Computed values

Within RPBE//rev-vdW-DF2, the reaction Rh(acac)2* + O* → Rh(acac)* + CH3C(O)2CHC(CH3)O* on Rh(211) (acac: acetylacetonate) (remark: DFT didn't follow the whole path; further bonds break past the saddle) is found to have an energy barrier measured from the isolated adsorbed reactants of 1.62 eV. Within rev-vdW-DF2, Al(CH$_{3}$CH(CH$_{2}$)CH$_{3}$)3* + TiCl$_{4}$* → Al(CH$_{3}$CH(CH$_{2}$)CH$_{3}$)3Cl* + TiCl$_{3}$* on the Al-terminated Al$_{3}$Ti(110) surface (remark: this method missed its lab check; the saddle is only one stage's, and another may be higher; DFT didn't follow the whole path) is found to have an energy barrier measured from the isolated adsorbed reactants of 1.37 eV. Within RPBE//rev-vdW-DF2, the reaction Ir(hfac)(CO)2* + O* → Ir(CO)2* + CF3C(O)2CHC(CF3)O* on Ir(111) (hfac: hexafluoroacetylacetonate) (remark: only an estimate, as no saddle converged) is found to have an energy barrier measured from the isolated adsorbed reactants of 1.84 eV. Within RPBE//rev-vdW-DF2, the reaction MoO2Cl2* + SiH3* → MoO2Cl* + SiH3Cl* on Mo(111) (remark: only an estimate, as no saddle converged) is found to have an energy barrier measured from the isolated adsorbed reactants of 2.28 eV.